Compound & Symmetry & Theory & Remark & Magnetization M [μB per atom] \\
\hline
Al2Sr2Se5 & Pbca & DFT-r2SCAN & - & 0.00 \\
VCrAgO4 & Pma2 & r2SCAN+U & the magnetic order is undecided & 0.11 \\
Zn3O2S & Cc & r2SCAN+rVV10 & - & 0.00 \\
Cu2Se3 & Pmn21 & r2SCAN+rVV10 & - & 0.00 \\
Be3B2O6 & R-3c & DFT-r2SCAN & - & 0.00 \\
In5Se6 & C2/m & r2SCAN+rVV10 & - & 0.00 \\
NiRbO2 & P-1 & DFT-r2SCAN & - & 0.00 \\
BaSO4 & P42/mcm & DFT-r2SCAN & - & 0.00 \\
Cs4HgCdAsP & R3m & DFT-r2SCAN & - & 0.00 \\
Ba4Lu2O4(O2)3 & P-1 & DFT-r2SCAN & - & 0.00 \\
Sn2ZrSe6 & P3m1 & r2SCAN+rVV10 & - & 0.00 \\
TiNa3CsSe4 & P-43m & HSEsol & - & 0.00 \\
V3SrNSe4 & Pmma & DFT-r2SCAN & - & 0.00 \\
CuHf6O13 & P-1 & DFT-r2SCAN & - & 0.00 \\
SnIr5RhScB & Imm2 & DFT-r2SCAN & - & 0.00 \\
ZrFe5O8 & R3m & DFT-r2SCAN & - & 0.86 \\
Cu2SiO4 & P42/nnm & r2SCAN+U+rVV10 & - & 0.00 \\
Ti6VMn6Fe2Ga2Si & C2/m & DFT-r2SCAN & - & 0.03 \\
Hg2GeBi4 & P21/m & r2SCAN+rVV10 & - & 0.00 \\
Au2CaSrAs2 & Pmma & DFT-r2SCAN & - & 0.00 \\
Bi8Te7 & C2/m & r2SCAN+rVV10 & - & 0.00 \\
BiMg3As2P & Pmmm & r2SCAN+rVV10 & - & 0.00 \\
VGa2CoTe6 & P-3m1 & r2SCAN+rVV10 & - & 0.00 \\
Bi2Ni4S & P63/mmc & r2SCAN+rVV10 & - & 0.00 \\
CsCl-type AlGd & Pm-3m & DFT-r2SCAN & - & 0.00 \\
Ba2AsO4F & I-42d & DFT-r2SCAN & - & 0.00 \\
Ca7Li10Rb2B48F12 & P4/mmm & r2SCAN+rVV10 & - & 0.00 \\
CuCdO2 & C2/c & r2SCAN+U & - & 0.00 \\
GaCoSe3 & Pmc21 & r2SCAN+rVV10 & - & 0.00 \\
AuSrSb & P-6m2 & r2SCAN+rVV10 & - & 0.00 \\
CoMnIn2O6 & Pm & r2SCAN+U & the magnetic order is undecided & 0.40 \\
Zr9C & Cmcm & DFT-r2SCAN & - & 0.00 \\